Calculated properties

Q: What does PBEsol give for PbHf2SiO8 in Cmm2?
A: The shear sound speed (polycrystalline) is 3.381 km/s and the Debye temperature from elastic constants is 496.6 K.

Q: What does SevenNet-0 (machine-learned potential) give for ScYSrTe4 in P2/m?
A: The shear sound speed (polycrystalline) is 1.775 km/s and the Debye temperature from elastic constants is 177.2 K.

Task: estimate the PBEsol result for KC2S2 in I4/mmm.
Answer: shear sound speed (polycrystalline) 1.808 km/s and Debye temperature from elastic constants 207.4 K

Q: What does HISS give for CdB2ZrS3O3 in P1?
A: The shear sound speed (polycrystalline) is 2.508 km/s and the Debye temperature from elastic constants is 319.7 K.

Task: estimate the PBEsol result for Zn2Pb2SeS3 in Pm.
Answer: shear sound speed (polycrystalline) 1.596 km/s and Debye temperature from elastic constants 185.2 K

Q: What does PBEsol give for In2HgCu2SeS4 in Cm?
A: The shear sound speed (polycrystalline) is 2.008 km/s and the Debye temperature from elastic constants is 238.9 K.

Task: estimate the PET-MAD-S 1.6 (machine-learned potential) result for Rb4Al3GaSi2Ge2 in Imm2.
Answer: shear sound speed (polycrystalline) 2.761 km/s and Debye temperature from elastic constants 291.7 K

Task: estimate the PBEsol result for Ba4SeSH4 in Cmmm.
Answer: shear sound speed (polycrystalline) 1.916 km/s and Debye temperature from elastic constants 225.7 K

Task: estimate the MACE-MPA-0 (machine-learned potential) result for BaCa8As2P4 in P1.
Answer: shear sound speed (polycrystalline) 2.739 km/s and Debye temperature from elastic constants 296.6 K

Task: estimate the r²SCAN result for La2Ag4ZnIn3 in Amm2.
Answer: shear sound speed (polycrystalline) 1.459 km/s and Debye temperature from elastic constants 170.9 K

Task: estimate the PBEsol result for Mg2CdTeSe2 in Cc.
Answer: shear sound speed (polycrystalline) 1.808 km/s and Debye temperature from elastic constants 197.3 K

Task: estimate the PBEsol result for Cu3Sc2AlO6 in C2/m.
Answer: shear sound speed (polycrystalline) 3.392 km/s and Debye temperature from elastic constants 499.9 K

Task: estimate the PBEsol result for GeSi3C3Sn in Amm2.
Answer: shear sound speed (polycrystalline) 4.226 km/s and Debye temperature from elastic constants 581.1 K

Q: What does MACE-MPA-0 (machine-learned potential) give for SnCdAgCuS4 in I-4?
A: The shear sound speed (polycrystalline) is 1.906 km/s and the Debye temperature from elastic constants is 223.2 K.

Q: What does BEEF-vdW give for MgSiPAs in I212121?
A: The shear sound speed (polycrystalline) is 3.356 km/s and the Debye temperature from elastic constants is 393.9 K.

Task: estimate the PBEsol result for Ti2BC in Amm2.
Answer: shear sound speed (polycrystalline) 6.481 km/s and Debye temperature from elastic constants 997.8 K

Q: What does PBEsol give for CuNiAl in Imma?
A: The shear sound speed (polycrystalline) is 3.192 km/s and the Debye temperature from elastic constants is 461.7 K.

Q: What does r²SCAN give for AlWS4 in P21/c?
A: The shear sound speed (polycrystalline) is 3.320 km/s and the Debye temperature from elastic constants is 413.5 K.

Task: estimate the PBEsol result for In2Ga5N7 in I-4m2.
Answer: shear sound speed (polycrystalline) 3.631 km/s and Debye temperature from elastic constants 520.0 K

Q: What does PBEsol give for Ag2BaSiS3Se in P1?
A: The shear sound speed (polycrystalline) is 1.885 km/s and the Debye temperature from elastic constants is 221.3 K.

Task: estimate the PBEsol result for CdNa2SiS3Te in Cm.
Answer: shear sound speed (polycrystalline) 1.841 km/s and Debye temperature from elastic constants 211.2 K

Task: estimate the PBEsol result for Sn3YAs4 in Pm-3m.
Answer: shear sound speed (polycrystalline) 2.430 km/s and Debye temperature from elastic constants 280.3 K

Task: estimate the PBEsol result for FeRh4 in I4/m (remark: not the ground state).
Answer: shear sound speed (polycrystalline) 3.437 km/s and Debye temperature from elastic constants 482.4 K

Q: What does PET-MAD-S 1.6 (machine-learned potential) give for K3Lu3Se2S4 in C2/m?
A: The shear sound speed (polycrystalline) is 2.376 km/s and the Debye temperature from elastic constants is 264.9 K.